Computed values

RuSn<sub>2</sub>(1 0 0) slab (I4/mcm, #140), d<sub>slab</sub> = 9.5 Å | r²SCAN | WF: 4.40 eV
Mo<sub>6</sub>Ni<sub>7</sub>(10-11) slab (R-3m, #166), d<sub>slab</sub> = 4.0 Å | PBEsol | WF: 4.48 eV
AlOZr<sub>6</sub>(11-20) slab (R-3, #148), d<sub>slab</sub> = 4.2 Å | r²SCAN | WF: 3.52 eV
Rh3Ni (I4/mmm), (100) surface, 5.6 Å film | PBEsol | WF: 5.07 eV
CoSn<sub>4</sub>(0 1 0) slab (Ccce, #68), d<sub>slab</sub> = 17.2 Å | vdW-DF3-opt1 | WF: 4.41 eV
Al<sub>4</sub>BaGa<sub>2</sub>, (110)-oriented film, thickness t ≈ 9 Å (ordered-cell indices) | r²SCAN | WF: 3.92 eV
Ag<sub>2</sub>LaZn<sub>2</sub>(1 0 0) slab (I4/mmm, #139), d<sub>slab</sub> = 4.3 Å | r²SCAN | WF: 3.73 eV
Co<sub>3</sub>Fe<sub>2</sub>Ni<sub>2</sub>(11-20) slab (R3m, #160), d<sub>slab</sub> = 3.7 Å | r2SCAN+rVV10 | WF: 4.14 eV
InNSc<sub>2</sub>(0 0 1) slab (Cmcm, #63), d<sub>slab</sub> = 9.0 Å | AM05 | WF: 3.08 eV
CaRuSn(1 0 0) slab (P4/nmm, #129), d<sub>slab</sub> = 9.0 Å | HSE06 | WF: 3.55 eV
AgIn<sub>8</sub>(1 1 0) slab (I4/mmm, #139), d<sub>slab</sub> = 13.9 Å | r2SCAN+SOC | WF: 4.19 eV
N<sub>5</sub>Zr<sub>4</sub>, (100)-oriented film, ca. 11 Å thick, outermost nitrogen exchanged for oxygen | r²SCAN | WF: 1.61 eV
V8Mo (I4/mmm), (100) surface, 17.9 Å film | r2SCAN+SOC | WF: 3.74 eV
LaYSeS (R3m), (11-20) surface, 4.0 Å film | mBEEF | WF: 2.69 eV
MgScY<sub>2</sub>(1 1 0) slab (P4mm, #99), d<sub>slab</sub> = 14.9 Å | HISS | WF: 3.15 eV
Au<sub>2</sub>Mg<sub>4</sub>Pd, (0001)-oriented film, thickness t ≈ 15 Å (ordered-cell indices) | rev-vdW-DF2 | WF: 3.67 eV
HfP<sub>3</sub>Y<sub>2</sub>(0 0 1) slab (I4/mmm, #139), d<sub>slab</sub> = 16.3 Å | HSE06 | WF: 2.93 eV
AgAl<sub>5</sub>Ni<sub>4</sub>(1 1 0) slab (P4/mmm, #123), d<sub>slab</sub> = 8.1 Å | r²SCAN | WF: 4.72 eV
CaFeSn<sub>3</sub>(1 0 0) slab (I4mm, #107), d<sub>slab</sub> = 7.1 Å | r²SCAN (remark: doubtful: the cells may differ in a second way, such as a distortion that only some of them made, so their differences needn't come from the stated change) | WF: 3.98 eV
GeHfV(0 0 1) slab (P4/nmm, #129), d<sub>slab</sub> = 14.4 Å | PBEsol | WF: 3.08 eV
AgScZn<sub>2</sub>(1 1 0) slab (Fm-3m, #225), d<sub>slab</sub> = 18.0 Å | r²SCAN | WF: 3.96 eV
NiAs-type NbS (P63/mmc), (10-10) surface, 8.5 Å film | r²SCAN | WF: 4.20 eV
GeMoRu(11-20) slab (P-6m2, #187), d<sub>slab</sub> = 10.5 Å | r²SCAN | WF: 4.64 eV
Mo<sub>4</sub>Sc<sub>3</sub>(1 0 0) slab (I4/mmm, #139), d<sub>slab</sub> = 7.9 Å | AM05 | WF: 2.84 eV
MgNb2Ir3 (P4/mmm), (110) surface, 6.2 Å film | r2SCAN+SOC | WF: 4.41 eV
FeO<sub>6</sub>Pd<sub>2</sub>, Pt<sub>Pd</sub> defect in a sheet, sublattice concentration 1/8 | PBEsol (remark: doubtful) | WF: 6.77 eV
NiO<sub>2</sub>Pt(11-20) slab (R-3m, #166), d<sub>slab</sub> = 4.3 Å | PBEsol (remark: not the ground state) | WF: 4.88 eV
NbSSe<sub>3</sub>W (Pmn2<sub>1</sub>, #31), 2D sheet, 1 ML | LDA (remark: doubtful) | WF: 5.75 eV
CaPt<sub>3</sub>Sc<sub>2</sub>(1 1 0) slab (P4/mmm, #123), d<sub>slab</sub> = 9.2 Å | HISS | WF: 3.42 eV
Hf<sub>3</sub>NZr<sub>6</sub>(0 1 0) slab (Cmc2<sub>1</sub>, #36), d<sub>slab</sub> = 8.4 Å | r²SCAN | WF: 3.47 eV
V3Ru2 (P4/mmm), (110) surface, 8.4 Å film | PBEsol | WF: 4.77 eV
Mo<sub>3</sub>NiRu<sub>2</sub>(11-20) slab (P-6m2, #187), d<sub>slab</sub> = 8.2 Å | vdW-DF3-opt1 | WF: 4.36 eV